Formula & System & Theory & Remark & net GPC (Ru, 100 °C) [atoms/nm²] \\
\hline
Ru growth on Ru(0001) by thermal ALD with an EBBDRu/O2/NH3 pulse sequence & doses: 10 Pa for 2 s then 100 Pa for 10 s then 100 Pa for 10 s, with 5 s purges, PhEt: ethylbenzene & a mean-field microkinetic model on optB88-vdW//rev-vdW-DF2 (worse than guessing on published processes) & this model missed its lab check; the precursor already loosens a ligand as it lands; the model has no sink for the precursor's carbon, so any that stays limits growth; no growth of Ru, with solid RuO2 favoured; that may be false, as this functional puts deposition too far uphill & 0.00 \\